First-principles data

Crystal  Space group  System  Functional  d_min(Li–O), q = 0 [Å]  Li off-site displacement, q = 0 [Å]
ordered Hf0.5Zr0.5O2  P2_1, #4  lithium substitutional on hafnium, ordered phase of the alloy  r²SCAN  1.90  0.43